Computed values

Formula  Space group  Case  Functional  Remark  Result
ScIn₂GaN₄  C2/m  (010) surface, 8.0 Å thick  DFT-r2SCAN  -  work function Φ 4.38 eV
Ag4Cu4Ti2SeS7  Cm  far pair  vdW-DF3-opt1  doubtful: it includes the strain energy of another functional's geometry  pair interaction energy (negative = attractive) -0.008 eV
Pb₃SnS₃Se  R3m  (112̄0) surface, 6.3 Å thick  DFT (LDA)  doubtful: the cell's symmetry or starting geometry may have kept it from a lower structure  ionization energy 4.72 eV
MgPd5Ag4  P4/mmm  -  r2SCAN+SOC  doubtful: it includes the strain energy of another functional's geometry  formation energy -0.20 eV/atom
okayamalite (Ca₂B₂SiO₇)  -  (100) surface, 3.5 Å thick  GW (G₀W₀@r2SCAN)  doubtful  computed direct gap Eg,dir 7.426 eV
CoNiSi  Pnma  -  DFT-PBEsol  -  mean density of states in a window of roughly ±0.4 eV centred on EF 0.788 states/eV per atom; modulus of rigidity (Hill average) 93.81 GPa; isotropic Young's modulus in the Voigt–Reuss–Hill (VRH) scheme 248.6 GPa; VRH Poisson's ratio 0.325; polycrystalline P-wave velocity 6.844 km s⁻¹; transverse wave speed cT in a polycrystalline solid 3.485 km s⁻¹
TaNb2Si6  C222  (001) surface, 6.6 Å film  DFT-PBEsol  -  surface energy γ 2.48 J/m^2
La₂Pd₆B  R3̄m  Al-for-B substitution (Al(B)), substitution level 1/4  DFT-r2SCAN  -  mean density of states in a window of roughly ±0.4 eV centred on EF 0.318 states/eV per atom
Ni₂AgIn  P6̄m2  Cu-for-Ag substitution (Cu(Ag)) (site 2 of 3), substitution level 1/9  r2SCAN+SOC  doubtful: it includes the strain energy of another functional's geometry  substitution energy E_sub 0.19 eV
zinc-blende gallium phosphide  F4̄3m  Se-for-Ga substitution (Se(Ga)), doped with 12.5% selenium  DFT-HSE06  doubtful  total spin moment per cell 0.250 μB; maximum spin magnetic moment on a single atom 0.023 μB
Hg₂ZnSTe₂  I4̄m2  Cl-for-S substitution (Cl(S)), substitution level 1/5  DFT-HSE06  -  computed widest DOS gap near the Fermi level EF 0.566 eV; computed gap between the highest occupied and lowest unoccupied levels 0.000 eV
Hf₃Zr₄TaN₈  R3̄m  Pb-for-Zr substitution (Pb(Zr)) (site 1 of 2), substitution level 1/8  DFT-r2SCAN  -  substitution energy E_sub 6.32 eV
AgPbAsS₃  P2₁/c  (001) surface, 10.8 Å thick  DFT-r2SCAN  -  E_vac − E_CBM 3.71 eV
NaTaOCl₄  C2/m  2D sheet, layer number N = 1  DFT (LDA)  doubtful: it includes the strain energy of another functional's geometry  formation energy -1.96 eV/atom
Fr₃K₂AgSb₂  R3̄m  Sn-for-Sb substitution (Sn(Sb)), substitution level 1/8  DFT-r2SCAN  -  a-axis lattice constant 6.365 Å; c 29.88 Å; mean shortest interatomic distance from the doping site 2.721 Å; per-atom volume change ΔV/V0 0.825 %
Ca₂Mg₃Ir  P6₃/mmc  Zr-for-Ca substitution (Zr(Ca)), substitution level 1/12  DFT-r2SCAN  -  mean density of states in a window of roughly ±0.4 eV centred on EF 0.577 states/eV per atom